First-principles data

Compound, Symmetry, Case, Method, Remark, Result
*BCl3 → *BCl2 + *Cl over Cu(111), -, -, rev-vdW-DF2, not checked against measurements, reaction energy (each species adsorbed separately) -0.26 eV
bare (111) face of platinum, -, "reaction Ru(chd)(CO)3 → Ru(chd)(CO)2* + CO* (Ru(chd)(CO)3 = tricarbonyl(1,3-cyclohexadiene)ruthenium), simulation cell cross-section 1.07 nm²", RPBE//r²SCAN+rVV10, r2SCAN+rVV10 missed its lab check on barriers; a lower path may exist; its electronic state is in doubt, transition-state energy (relative to the separated reactants) -0.34 eV
amorphous Si3N4 with 4.3 NH2 and 4.3 NH per 100 Å² of surface, -, "SiHCl3 adsorbed, simulation cell cross-section 1.16 nm²", transition-state theory on optB88-vdW//r²SCAN+rVV10, not checked against measurements; includes a surface proton's move; one patch of a glass that a learned potential made; the slab has a lower form, Arrhenius activation energy of molecular desorption (250 °C) 0.85 eV; log10 of the rate constant of molecular desorption in s⁻¹ (150 °C) 7.8; log10 of the rate constant of molecular desorption in s⁻¹ (250 °C) 9.7; log10 of the rate constant of molecular desorption in s⁻¹ (350 °C) 11.0; log10 of the rate constant of molecular desorption in s⁻¹ (450 °C) 12.0
SnCl(CO) + Cl channel of gas-phase SnCl2(CO) dissociation, -, -, ωB97M-V//ωB97X-D3(BJ), not checked against measurements, bond dissociation energy at 0 K 3.93 eV
Mg-doped wurtzite GaN with 6.25% cation substitution and compensating N vacancies on 2.08% of N sites, -, "zero stress, single Ga45Mg3N47 SQS, lowest-energy unconstrained switching path found, 48 f.u. reversed", DFT (LDA), not checked against measurements, switching barrier 101.4 meV per formula unit
"bare, unpassivated NiSi(010) (space group No. 62, Pnma setting, b shortest)", -, "Si atom (in Cl4Si2; bonded to 2 Cl and Si, and to Ni of the surface) of reacted Si2Cl6 (split into Cl4Si2 (on Ni and Si) and 2 × Cl (on Si)), at a coverage of 0.89/nm²", r²SCAN ΔSCF on r²SCAN+rVV10 geometries, "its lab check passed, but had no case like this; the thin slab distorts; the surface is metastable, as it has a lower form; other products may be lower", "core-level Si 2p3/2 binding energy (from the Fermi level, calibrated to one measured line) 100.69 eV; core-level Si 2p3/2 binding-energy shift (relative to the substrate's own line) 1.12 eV; initial-state part of the Si 2p3/2 shift (relative to the substrate's own line) 0.79 eV; final-state (screening) part of the Si 2p3/2 shift (relative to the substrate's own line) 0.33 eV"
a C dangling bond (backed by three Si) near the interface of SiO2 on 4H-SiC(1-100), -, "0.2 Å into the 4H-SiC from interface 1, total charge 0, reaction: C• + H2 → C-H + H", DFT-HSE06, one path at one site in one model; this method missed its lab check, energy of the initial state relative to the neutral dangling bond alone and H2 in the gas 0.03 eV; energy of the transition state relative to the neutral dangling bond alone and H2 in the gas 0.53 eV; energy of the final state relative to the neutral dangling bond alone and H2 in the gas 0.03 eV; reaction energy from separated reactants to separated products 0.00 eV
the reaction Sc(Me-amd)3* → Sc(Me-amd)2* + Me-amd* on Al/Sc-terminated Al3Sc(111), -, "Me-amd: N,N'-dimethylacetamidinate", harmonic transition-state theory on RPBE//rev-vdW-DF2, -, "log10 of the backward rate constant in s⁻¹ (300 °C, per site at unit coverages) 6.8; log10 of the reaction probability per collision from the gas (300 °C) -15.6"
HfSiO4, I41/amd, "N on O's site next to interstitial H, charge 0, C1 symmetry, local vibrational mode: the highest of 3, mainly a stretch of N-H", DFT-r2SCAN, -, isotope shift of the harmonic wavenumber (D in place of the defect's H) -913.0 cm-1; harmonic H/D wavenumber ratio (D in place of the defect's H) 1.372; isotope shift of the harmonic wavenumber (¹⁵N in place of ¹⁴N at the defect's N) -6.7 cm-1
adsorbate-free Ru (0001) facet, -, "C atom (in CH3N; bonded to 3 H and N) of the adsorbed product of the step NMe2* → NMe* + CH3* (earlier: NMe2 is adsorbed alone), at a coverage of 0.99/nm²", RPBE ΔSCF on r²SCAN+rVV10 geometries, not checked against measurements; the product may have lower forms, "core-level C 1s binding-energy shift (relative to C bonded to 3 H and N in gaseous HNMe2, after adding the adsorbate-free surface's work function) -1.31 eV"
coherently strained Ti on Mo(100), -, 1 atomic layer, r²SCAN+rVV10, the slab's magnetism may be an artefact, work function 3.53 eV; shortest distance from the first layer to substrate Mo 2.67 Å; Bader charge per atom of the first layer 0.86 e; magnitude of the top layer's Hirshfeld spin moment per atom 0.21 μB; top layer's d-band centre relative to the Fermi level 0.88 eV
H at an interstitial site in amorphous In-Zn oxide (In:Zn = 1:2 at. ratio), -, independent structural model 7 with 156 atoms, HSE06 (relaxed in HSE06) + transition-state theory with r²SCAN prefactors, "a learned potential made the glass; the activation energy is too high, to judge by measurements; a lower path may be missing", "log10 of the defect's diffusivity in cm²/s (charge +1, at 100 °C) -17.3; log10 of the defect's diffusivity in cm²/s (charge +1, at 200 °C) -13.9; log10 of the defect's diffusivity in cm²/s (charge +1, at 300 °C) -11.6; log10 of the defect's diffusivity in cm²/s (charge +1, at 400 °C) -10.0"